Computed values

chemisorbed oxygen on Ir(111) was studied in r²SCAN (VASP, four layers) (remark: may be unconverged), where its change in surface work function upon adsorption of 1/4 ML equals 0.21 eV. Within BEEF-vdW (VASP, free layers: 2, k points: 12, layers: 4), O/Hf/Nb/Hf(0001) (remark: may be unconverged) is found to have a change in surface work function upon adsorption of 1/4 ML of -0.06 eV. Within the mean of r²SCAN and BEEF-vdW, oxygen on Th(111) at -3% strain (remark: may be unconverged) is found to have a change in surface work function upon adsorption of 1/4 ML of 0.00 eV. Within the mean of r²SCAN and BEEF-vdW, the monolayer Sc/Hf(0001) surface with adsorbed oxygen (remark: may be unconverged) is found to have a change in surface work function upon adsorption of 1/4 ML of -0.20 eV.